Relaxed structures from a DFT study of these cases:
- an O dangling bond (backed by one Si) with added F near the interface of SiO2 on Si(001) (model 2)
- an O dangling bond (backed by one Si) near the interface of SiO2 on Si(001) (model 2)

They can include metastable forms and reference structures, such as a clean host or a free molecule. Learned potentials proposed many of the starting structures, and made any amorphous part.

A periodic cell (FH5O84Si167, charge -2), relaxed in r2SCAN:
257
Lattice="12.1738 0 0 0 12.1738 0 0.0833 -0.0539 29.9199" pbc="T T T"
H 12.133 8.213 0.064
Si 9.093 6.962 0.203
Si 7.06 10.709 0.465
Si 4.063 5.202 0.566
O 7.84 7.865 0.72
Si 0.98 0.423 0.813
O 8.698 5.534 0.863
O 3.909 6.776 0.973
Si 9.969 3 1.14
Si 11.175 7.779 1.096
Si 12.122 4.092 1.162
O 2.092 11.441 1.155
Si 10.946 11.649 1.256
H 3.585 1.143 1.831
O 2.97 9.057 1.821
Si 7.307 8.837 1.946
Si 8.709 4.634 2.247
Si 6.276 12.096 2.216
Si 1.113 2.382 2.269
Si 3.55 7.609 2.338
Si 4.863 1.664 2.391
Si 4.696 3.917 2.402
Si 12.038 6.056 2.44
Si 2.548 10.526 2.435
Si 9.944 1.125 2.505
Si 11.007 9.67 2.478
Si 6.712 4.343 3.55
Si 5.575 7.977 3.492
Si 9.037 9.203 3.625
Si 4.397 11.403 3.613
Si 7.979 0.6 3.67
Si 2.89 3.111 3.686
Si 1.793 6.677 3.666
Si 10.266 5.479 3.823
Si 0.662 10.245 3.825
Si 11.668 1.825 3.876
Si 3.794 1.202 4.773
Si 7.294 2.473 4.927
Si 6.132 6.15 4.928
Si 9.639 7.364 5.05
Si 4.935 9.656 5.036
Si 2.347 4.892 5.09
Si 1.229 8.433 5.14
Si 8.532 10.976 5.067
Si 0.098 12.132 5.146
Si 10.97 3.666 5.15
Si 5.487 1.831 6.291
Si 4.279 5.491 6.32
Si 1.976 0.606 6.38
Si 9.096 3.029 6.39
Si 7.859 6.724 6.421
Si 11.511 7.893 6.426
Si 3.09 9.083 6.415
Si 6.706 10.345 6.408
Si 10.383 11.542 6.416
Si 0.59 4.282 6.511
Si 6.076 0.021 7.709
Si 9.739 1.2 7.747
Si 4.866 3.637 7.691
Si 1.235 2.388 7.757
Si 8.492 4.866 7.75
Si 12.124 6.096 7.831
Si 3.664 7.271 7.763
Si 7.283 8.538 7.789
Si 10.958 9.728 7.789
Si 2.473 10.936 7.751
Si 7.911 0.584 9.084
Si 11.576 1.79 9.113
Si 3.052 3.035 9.098
Si 6.671 4.24 9.103
Si 1.82 6.712 9.133
Si 5.458 7.918 9.138
Si 9.118 9.124 9.129
Si 0.64 10.332 9.112
Si 4.285 11.568 9.101
Si 10.299 5.462 9.158
Si 7.281 2.386 10.449
Si 3.66 1.201 10.473
Si 10.929 3.598 10.466
Si 2.431 4.864 10.454
Si 6.09 6.089 10.467
Si 9.714 7.316 10.497
Si 1.219 8.536 10.514
Si 4.862 9.762 10.487
Si 8.523 10.954 10.48
Si 12.19 12.136 10.499
Si 9.102 2.962 11.811
Si 0.589 4.246 11.786
Si 4.264 5.477 11.812
Si 6.693 10.367 11.836
Si 1.855 0.562 11.864
Si 5.477 1.787 11.853
Si 7.895 6.726 11.853
Si 11.537 7.934 11.857
Si 3.04 9.184 11.867
Si 10.359 11.505 11.862
Si 1.241 2.435 13.13
Si 8.485 4.821 13.095
Si 12.113 6.065 13.128
Si 3.68 7.332 13.139
Si 9.703 1.134 13.204
Si 4.899 3.652 13.167
Si 7.339 8.599 13.22
Si 10.968 9.719 13.318
Si 2.423 10.942 13.344
Si 6.03 12.126 13.258
Si 11.592 1.788 14.441
Si 1.792 6.734 14.374
Si 3.075 3.032 14.487
Si 6.729 4.261 14.532
Si 10.26 5.424 14.462
Si 5.506 7.956 14.515
Si 7.865 0.516 14.598
Si 9.129 9.159 14.705
Si 4.263 11.493 14.743
Si 0.589 10.34 14.76
Si 2.537 4.974 15.68
Si 10.964 3.594 15.765
Si 6.342 6.198 15.816
Si 3.663 1.276 15.946
Si 7.395 2.439 15.859
Si 9.392 7.104 15.873
Si 12.14 0.138 16.011
Si 1.146 8.342 15.972
Si 4.846 9.562 16.124
Si 8.484 10.982 16.157
O 7.856 6.649 16.443
Si 0.606 4.472 16.932
Si 4.21 6.024 17.027
Si 11.477 7.273 17.132
Si 5.553 1.977 17.193
Si 9.354 2.605 17.185
Si 10.096 0.277 17.252
Si 1.795 0.896 17.326
Si 3.192 8.209 17.297
Si 6.743 9.95 17.543
O 12.122 5.838 17.596
O 5.293 3.32 18.077
H 2.163 11.946 18.224
O 5.993 0.837 18.257
Si 1.45 2.979 18.483
O 11.327 8.05 18.546
O 9.163 3.392 18.641
Si 4.248 4.392 18.694
O 2.958 8.489 18.907
O 2.868 3.597 19.035
Si 6.012 11.594 19.019
O 9.912 10.158 19.152
O 8.823 7.85 19.441
Si 7.267 8.387 19.357
Si 10.486 11.652 19.405
O 6.243 7.114 19.5
Si 10.238 8.641 19.558
O 4.523 11.332 19.615
O 0.44 2.874 19.747
O 12.056 11.677 19.863
O 4.863 4.922 20.093
Si 8.916 3.213 20.238
O 7.052 11.699 20.263
O 7.902 1.978 20.455
Si 2.913 8.301 20.518
H 7.037 9.201 20.573
O 9.637 0.049 20.665
Si 5.372 6.346 20.657
O 2.332 0.015 20.791
Si 8.11 0.477 21.02
O 10.313 2.869 20.971
O 8.261 4.505 20.969
O 4.059 7.245 21
O 1.42 7.889 20.983
O 10.965 8.685 20.988
Si 3.65 11.246 20.971
Si 11.904 2.74 21.184
O 3.221 9.716 21.213
Si 0.757 12.094 21.178
O 0.179 1.305 21.773
O 11.652 6.383 21.817
Si 12.166 7.91 21.757
O 6.316 5.977 21.926
O 0.177 3.873 22.219
O 4.559 11.68 22.219
Si 7.349 4.769 22.305
O 0.663 10.959 22.294
H 7.919 0.389 22.468
O 6.615 3.375 22.698
Si 12.009 5.274 22.933
O 0.07 8.645 23.207
O 8.244 5.197 23.589
Si 12.219 10.228 23.582
O 4.954 1.566 23.669
O 1.125 5.827 23.693
Si 4.594 0.005 23.756
O 10.728 10.828 23.799
O 10.803 5.193 23.977
Si 6.084 2.636 24.051
O 3.139 11.911 24.4
Si 9.416 4.782 24.644
O 5.723 11.412 24.607
O 8.221 10.622 24.692
O 7.278 1.841 24.816
O 6.307 8.873 24.815
O 9.479 3.181 24.871
O 3.238 5.342 24.939
O 5.654 6.337 24.884
O 0.97 10.504 24.88
O 5.448 3.774 24.966
Si 9.715 11.119 25.033
Si 1.647 5.409 25.166
O 9.593 0.546 25.304
Si 6.741 10.361 25.269
Si 4.723 5.115 25.44
Si 8.736 1.908 25.527
O 1.001 3.987 25.549
Si 2.396 10.993 25.5
Si 6.066 7.607 25.783
O 3.324 9.711 25.845
O 9.251 5.56 26.053
O 1.255 6.636 26.166
O 10.295 10.185 26.213
O 7.423 7.344 26.628
O 3.008 2.572 26.692
Si 1.507 2.92 26.738
O 0.48 1.575 26.785
O 4.872 7.902 26.828
O 6.722 10.418 26.904
O 2.174 11.732 26.904
O 4.769 5.218 27.046
O 8.553 2.175 27.107
Si 8.311 6.142 27.24
Si 3.746 8.971 27.231
O 12.049 8.55 27.464
Si 0.932 0.288 27.647
Si 1.089 7.439 27.559
Si 11.157 9.917 27.551
O 5.745 2.923 27.712
O 7.34 4.956 27.741
O 12.007 11.266 27.813
O 2.451 8.272 27.889
O 5.504 0.208 27.981
Si 5.816 4.501 28.02
O 0.958 3.748 28.059
O 4.463 9.99 28.282
Si 5.869 10.813 28.254
O 9.168 6.71 28.497
O 9.211 0.156 28.554
Si 8.659 1.676 28.632
Si 5.73 1.643 28.652
O 0.878 6.319 28.72
O 10.044 9.803 28.747
O 1.286 0.746 29.168
Si 1.228 4.784 29.222
O 7.198 1.638 29.364
O 9.595 2.663 29.492
O 5.436 4.947 29.519
Si 9.414 11.076 29.6
F 4.564 1.856 29.689
O 2.79 4.733 29.717

A periodic cell (FH5O84Si167, charge -2), relaxed in r2SCAN:
257
Lattice="12.1738 0 0 0 12.1738 0 0.0833 -0.0539 29.9199" pbc="T T T"
H 0.006 8.082 0.021
Si 9.101 6.951 0.191
Si 7.063 10.739 0.514
Si 4.107 5.224 0.631
O 7.87 7.883 0.713
Si 0.953 0.407 0.847
O 8.695 5.541 0.885
O 3.926 6.783 1.061
Si 11.197 7.731 1.06
O 2.03 11.38 1.136
Si 4.896 1.706 1.176
Si 9.899 2.937 1.167
Si 12.062 3.946 1.215
Si 10.922 11.674 1.3
H 3.518 1.187 1.436
Si 7.328 8.846 1.935
O 2.981 9.069 1.9
Si 6.167 0.047 2.178
Si 8.686 4.607 2.238
Si 1.131 2.301 2.33
Si 4.71 3.714 2.332
Si 12.061 5.996 2.394
Si 3.556 7.618 2.403
Si 11.016 9.639 2.437
Si 2.523 10.544 2.448
Si 9.881 1.107 2.564
Si 6.683 4.282 3.513
Si 5.592 7.998 3.512
Si 9.053 9.173 3.61
Si 4.374 11.487 3.588
Si 7.894 0.608 3.67
Si 2.959 2.993 3.681
Si 1.788 6.632 3.668
Si 10.278 5.441 3.796
Si 0.64 10.209 3.823
Si 11.63 1.806 3.898
Si 6.111 6.118 4.899
Si 3.676 1.143 4.961
Si 7.294 2.477 4.968
Si 9.653 7.332 5.03
Si 4.929 9.707 5.01
Si 8.492 10.957 5.035
Si 2.388 4.821 5.05
Si 1.221 8.397 5.142
Si 0.045 12.09 5.133
Si 10.962 3.655 5.165
Si 5.481 1.821 6.339
Si 4.279 5.473 6.314
Si 1.897 0.547 6.413
Si 9.095 3.023 6.418
Si 7.858 6.686 6.389
Si 11.505 7.872 6.426
Si 3.095 9.072 6.391
Si 6.697 10.331 6.409
Si 10.334 11.521 6.41
Si 0.613 4.265 6.488
Si 6.096 0 7.729
Si 4.873 3.646 7.713
Si 3.672 7.262 7.75
Si 9.732 1.183 7.756
Si 1.246 2.385 7.765
Si 8.493 4.861 7.761
Si 12.139 6.08 7.822
Si 7.277 8.506 7.767
Si 10.94 9.71 7.782
Si 2.478 10.9 7.767
Si 7.917 0.572 9.108
Si 11.579 1.767 9.113
Si 3.061 3.026 9.114
Si 6.68 4.239 9.123
Si 1.828 6.705 9.127
Si 5.461 7.902 9.134
Si 9.105 9.104 9.123
Si 0.62 10.319 9.115
Si 4.291 11.557 9.112
Si 10.311 5.451 9.153
Si 3.664 1.189 10.488
Si 7.285 2.378 10.463
Si 10.939 3.588 10.461
Si 2.438 4.863 10.458
Si 6.092 6.087 10.48
Si 9.719 7.305 10.494
Si 1.222 8.526 10.511
Si 4.872 9.748 10.49
Si 8.524 10.932 10.487
Si 12.19 12.123 10.508
Si 9.112 2.951 11.814
Si 0.595 4.239 11.787
Si 4.267 5.473 11.821
Si 6.696 10.358 11.846
Si 1.855 0.554 11.873
Si 5.481 1.779 11.864
Si 7.903 6.721 11.858
Si 11.539 7.93 11.855
Si 3.043 9.179 11.867
Si 10.358 11.493 11.87
Si 1.243 2.43 13.136
Si 8.495 4.816 13.096
Si 12.118 6.061 13.128
Si 3.683 7.33 13.144
Si 9.705 1.125 13.21
Si 4.901 3.645 13.173
Si 7.346 8.593 13.23
Si 10.973 9.711 13.326
Si 6.034 12.118 13.268
Si 2.427 10.935 13.353
Si 11.592 1.784 14.448
Si 1.793 6.733 14.378
Si 3.078 3.027 14.492
Si 6.735 4.256 14.532
Si 10.267 5.422 14.465
Si 5.509 7.953 14.521
Si 7.868 0.514 14.607
Si 9.133 9.161 14.716
Si 0.591 10.338 14.77
Si 4.266 11.488 14.753
Si 2.545 4.974 15.678
Si 10.965 3.592 15.771
Si 6.346 6.192 15.818
Si 7.399 2.441 15.865
Si 9.398 7.104 15.879
Si 12.141 0.138 16.02
Si 3.665 1.274 15.955
Si 1.145 8.338 15.978
Si 4.853 9.559 16.133
Si 8.489 10.985 16.171
O 7.863 6.639 16.437
Si 0.616 4.466 16.927
Si 4.215 6.019 17.031
Si 11.478 7.267 17.147
Si 5.556 1.982 17.2
Si 9.351 2.616 17.203
Si 10.098 0.29 17.265
Si 1.797 0.893 17.336
Si 3.193 8.203 17.299
O 12.13 5.831 17.588
Si 6.749 9.949 17.552
O 5.298 3.325 18.082
H 2.164 11.934 18.223
O 6.003 0.838 18.251
Si 1.453 2.981 18.488
O 11.322 8.025 18.565
O 9.15 3.398 18.654
Si 4.253 4.394 18.709
O 2.942 8.471 18.9
O 2.872 3.596 19.035
Si 6.011 11.596 19.021
O 9.947 10.171 19.112
Si 7.263 8.394 19.38
Si 10.498 11.665 19.42
O 6.242 7.12 19.506
O 8.825 7.881 19.465
Si 10.247 8.662 19.568
O 4.515 11.331 19.591
O 0.424 2.895 19.732
O 12.065 11.715 19.877
O 4.861 4.935 20.1
Si 8.902 3.224 20.26
O 7.052 11.699 20.259
O 7.905 1.971 20.462
Si 2.897 8.298 20.519
H 7.016 9.216 20.585
O 9.631 0.034 20.676
Si 5.372 6.358 20.677
O 2.346 0.045 20.787
Si 8.106 0.473 21.035
O 10.311 2.881 20.974
O 8.238 4.506 20.984
O 4.055 7.259 20.996
O 1.406 7.875 20.979
O 10.983 8.753 20.988
Si 3.65 11.25 20.959
Si 11.904 2.776 21.183
O 3.184 9.729 21.182
Si 0.774 12.131 21.192
O 0.202 1.35 21.777
O 11.577 6.434 21.808
Si 12.158 7.942 21.767
O 6.319 6 21.936
O 0.182 3.932 22.188
O 4.591 11.644 22.189
Si 7.34 4.786 22.342
O 0.683 11.006 22.313
H 7.909 0.375 22.479
O 6.607 3.399 22.731
Si 11.989 5.326 22.913
O 0.094 8.686 23.206
O 5.015 1.517 23.641
O 8.277 5.227 23.584
O 1.125 5.935 23.6
Si 0.066 10.266 23.602
Si 4.656 -0.04 23.734
O 10.744 10.85 23.8
O 10.827 5.199 23.993
Si 6.073 2.647 24.088
O 3.178 11.936 24.365
O 5.749 11.302 24.565
Si 9.427 4.787 24.653
O 8.24 10.543 24.67
O 7.28 1.843 24.822
O 9.486 3.182 24.842
O 6.316 8.741 24.812
O 1.002 10.556 24.892
O 5.418 3.731 25.016
Si 9.698 11.131 25.018
Si 1.61 5.816 25.136
O 3.2 5.764 25.072
O 5.587 6.123 25.062
Si 6.757 10.232 25.249
O 9.563 0.555 25.276
Si 8.727 1.929 25.533
Si 2.435 11.058 25.497
Si 4.438 4.866 25.687
O 0.927 4.473 25.77
Si 6.023 7.455 25.793
O 1.146 7.161 25.935
O 3.374 9.808 25.878
O 9.267 5.541 26.071
O 3.302 3.531 26.178
O 10.318 10.271 26.229
O 7.416 7.311 26.649
Si 1.828 3.506 26.785
O 4.9 7.945 26.86
O 6.765 10.354 26.881
O 2.227 11.903 26.851
O 1.046 2.034 26.951
O 8.596 2.227 27.105
O 4.786 5.27 27.25
Si 3.835 9.054 27.249
Si 8.321 6.135 27.253
Si 1.15 7.693 27.463
Si 11.243 10.201 27.543
Si 1.087 0.555 27.649
O 12.184 8.87 27.56
O 12.001 11.654 27.623
O 7.405 4.956 27.847
O 5.747 2.98 27.928
O 2.523 8.416 27.924
O 5.774 0.233 28.026
Si 5.874 4.544 28.162
Si 5.975 10.838 28.239
O 4.537 10.072 28.305
O 1.055 6.359 28.401
F 3.846 1.621 28.538
O 9.21 6.728 28.496
O 9.18 0.21 28.558
Si 8.596 1.735 28.643
Si 1.557 4.808 28.72
Si 5.503 1.649 28.838
O 10.186 9.991 28.776
O 1.284 0.817 29.238
O 7.209 1.728 29.425
O 9.644 2.652 29.498
O 0.322 4.146 29.56
Si 9.409 11.175 29.62
O 5.546 5.04 29.679
O 2.836 4.786 29.755

A periodic cell (FH5O84Si167, charge -1, net moment 1 μB), relaxed in r2SCAN:
257
Lattice="12.1738 0 0 0 12.1738 0 0.0833 -0.0539 29.9199" pbc="T T T"
H 12.136 8.045 0
Si 9.085 6.913 0.229
Si 7.066 10.743 0.522
Si 4.052 5.243 0.615
O 7.862 7.882 0.704
Si 0.914 0.348 0.882
O 8.628 5.515 0.914
H 3.494 1.198 1.086
O 3.915 6.794 1.069
Si 11.19 7.689 1.073
Si 4.87 1.748 1.152
Si 9.96 2.92 1.203
O 2.03 11.361 1.175
Si 12.092 3.946 1.258
Si 10.898 11.61 1.315
Si 7.317 8.828 1.941
O 2.975 9.059 1.926
Si 6.124 0.049 2.174
Si 1.124 2.263 2.341
Si 4.682 3.736 2.325
Si 8.68 4.566 2.254
Si 12.066 5.983 2.429
Si 3.547 7.609 2.427
Si 11.004 9.59 2.459
Si 2.505 10.522 2.488
Si 9.867 1.069 2.562
Si 6.674 4.255 3.521
Si 5.586 7.983 3.521
Si 9.036 9.15 3.623
Si 4.354 11.476 3.611
Si 7.869 0.608 3.667
Si 2.947 2.97 3.686
Si 1.787 6.621 3.694
Si 10.268 5.42 3.808
Si 0.621 10.183 3.848
Si 11.617 1.775 3.906
Si 6.106 6.099 4.905
Si 3.674 1.135 4.981
Si 7.278 2.461 4.986
Si 9.636 7.309 5.043
Si 4.932 9.695 5.022
Si 8.472 10.947 5.031
Si 2.382 4.801 5.06
Si 0.033 12.07 5.15
Si 10.951 3.629 5.171
Si 1.214 8.38 5.167
Si 4.274 5.455 6.321
Si 1.888 0.533 6.423
Si 5.474 1.804 6.362
Si 9.086 3.007 6.428
Si 7.848 6.665 6.403
Si 11.492 7.853 6.437
Si 3.092 9.063 6.402
Si 6.694 10.318 6.423
Si 10.316 11.508 6.415
Si 0.603 4.242 6.492
Si 4.868 3.634 7.727
Si 6.092 12.157 7.745
Si 9.722 1.168 7.766
Si 1.239 2.37 7.776
Si 8.486 4.843 7.774
Si 12.131 6.06 7.827
Si 3.668 7.247 7.755
Si 7.27 8.488 7.777
Si 10.927 9.696 7.786
Si 2.475 10.889 7.778
Si 7.912 0.558 9.122
Si 11.572 1.752 9.122
Si 3.054 3.013 9.124
Si 6.674 4.224 9.137
Si 1.821 6.692 9.129
Si 5.454 7.887 9.143
Si 9.098 9.088 9.131
Si 0.611 10.307 9.118
Si 4.285 11.543 9.124
Si 10.306 5.434 9.162
Si 3.66 1.177 10.496
Si 7.28 2.365 10.476
Si 10.935 3.574 10.471
Si 2.432 4.853 10.464
Si 6.088 6.074 10.49
Si 9.717 7.291 10.5
Si 1.217 8.514 10.514
Si 4.865 9.732 10.499
Si 8.519 10.917 10.497
Si 12.186 12.109 10.515
Si 9.109 2.939 11.823
Si 0.592 4.229 11.795
Si 4.261 5.462 11.828
Si 1.853 0.541 11.879
Si 5.475 1.768 11.874
Si 7.901 6.71 11.862
Si 11.537 7.918 11.861
Si 3.037 9.166 11.874
Si 6.689 10.345 11.852
Si 10.355 11.478 11.877
Si 1.246 2.419 13.14
Si 8.495 4.807 13.1
Si 12.118 6.053 13.137
Si 9.704 1.112 13.215
Si 4.895 3.636 13.181
Si 3.679 7.318 13.153
Si 7.344 8.58 13.233
Si 10.973 9.699 13.333
Si 6.027 12.105 13.272
Si 2.424 10.924 13.36
Si 11.596 1.77 14.447
Si 1.792 6.724 14.392
Si 3.075 3.019 14.505
Si 6.732 4.253 14.531
Si 10.267 5.414 14.471
Si 5.508 7.944 14.525
Si 7.863 0.5 14.604
Si 9.13 9.147 14.718
Si 0.591 10.326 14.778
Si 4.262 11.483 14.763
Si 2.54 4.965 15.695
Si 10.975 3.581 15.765
Si 6.344 6.185 15.825
Si 7.396 2.432 15.85
Si 9.396 7.094 15.886
Si 12.143 0.128 16.023
Si 3.662 1.269 15.97
Si 1.148 8.33 15.993
Si 4.854 9.553 16.136
Si 8.485 10.971 16.167
O 7.861 6.632 16.445
Si 0.611 4.457 16.948
Si 4.215 6.016 17.04
Si 5.565 1.981 17.2
Si 9.355 2.598 17.171
Si 11.477 7.262 17.155
Si 10.094 0.271 17.254
Si 3.201 8.206 17.314
Si 1.791 0.887 17.35
O 12.118 5.823 17.602
Si 6.75 9.943 17.555
O 5.317 3.32 18.093
O 6.036 0.834 18.239
H 2.159 11.92 18.226
Si 1.457 2.977 18.512
O 9.159 3.394 18.615
O 11.327 8.034 18.568
Si 4.264 4.387 18.71
O 2.979 8.504 18.918
O 2.889 3.582 19.035
Si 6.022 11.6 19.021
O 9.928 10.159 19.154
Si 7.273 8.387 19.373
Si 10.485 11.658 19.413
O 6.249 7.113 19.494
O 8.831 7.859 19.471
Si 10.249 8.645 19.582
O 4.523 11.37 19.6
O 0.465 2.917 19.788
O 12.055 11.701 19.861
O 4.863 4.933 20.108
Si 8.911 3.222 20.214
O 7.053 11.703 20.27
O 7.892 1.99 20.434
Si 2.937 8.332 20.536
H 7.024 9.203 20.583
O 9.629 0.056 20.666
Si 5.381 6.359 20.665
O 2.332 0.046 20.772
O 10.305 2.858 20.94
O 8.273 4.53 20.924
Si 8.105 0.496 21.019
O 4.079 7.271 21.012
O 1.442 7.928 20.999
O 10.985 8.707 21.006
Si 3.658 11.291 20.964
Si 11.888 2.753 21.205
O 3.259 9.753 21.216
Si 0.762 12.115 21.174
O 0.172 1.315 21.782
O 11.678 6.409 21.837
Si 12.19 7.938 21.779
O 6.338 6 21.926
O 4.565 11.767 22.199
O 0.101 3.874 22.273
Si 7.41 4.821 22.286
O 0.692 10.97 22.281
H 7.914 0.426 22.467
O 6.716 3.424 22.733
Si 12.042 5.308 22.961
O 0.1 8.675 23.228
O 8.352 5.301 23.514
O 1.231 5.808 23.622
Si 0.075 10.263 23.584
Si 4.612 0.088 23.738
O 5.03 1.637 23.679
O 10.753 10.861 23.78
Si 6.165 2.695 24.081
O 10.895 5.32 24.079
O 3.145 12.036 24.372
Si 9.462 4.874 24.627
O 5.706 11.455 24.598
O 8.225 10.778 24.685
O 9.523 3.266 24.796
O 7.342 1.89 24.868
O 3.368 5.54 24.884
O 6.406 8.95 24.893
O 0.999 10.583 24.877
O 5.548 3.846 24.999
O 5.812 6.387 24.997
Si 9.745 11.201 25.004
Si 1.772 5.617 25.132
O 9.7 0.636 25.258
Si 6.767 10.473 25.293
Si 8.835 1.989 25.5
Si 4.806 5.189 25.459
Si 2.402 11.142 25.494
O 2.991 2.926 25.839
O 1.13 4.299 25.799
O 1.407 7.003 25.926
Si 6.135 7.698 25.867
O 3.368 9.903 25.886
O 9.194 5.608 26.043
O 10.27 10.248 26.194
O 7.443 7.438 26.789
O 4.875 8.004 26.829
O 2.153 11.973 26.846
O 6.74 10.589 26.928
O 0.633 1.944 27.032
Si 1.816 3.176 26.988
O 8.749 2.273 27.087
O 4.731 5.203 27.078
Si 3.79 9.115 27.241
Si 8.298 6.155 27.274
Si 1.177 7.615 27.407
O 12.123 8.714 27.416
Si 11.197 10.059 27.499
Si 0.938 0.487 27.68
O 7.305 4.965 27.739
O 11.973 11.475 27.664
O 2.489 8.445 27.9
O 5.631 2.955 27.984
F 2.858 2.355 28.075
Si 5.787 4.551 28.099
O 5.571 0.328 28.206
O 4.51 10.101 28.314
Si 5.915 10.916 28.315
O 1.029 6.334 28.39
O 9.284 0.17 28.515
O 9.197 6.634 28.538
Si 8.859 1.731 28.592
Si 1.506 4.772 28.705
O 10.133 9.873 28.739
Si 5.871 1.718 28.982
O 1.21 0.696 29.264
O 7.452 1.781 29.381
O 9.85 2.625 29.495
O 0.273 4.167 29.597
O 5.444 5.099 29.576
Si 9.437 11.11 29.585
O 2.776 4.807 29.771
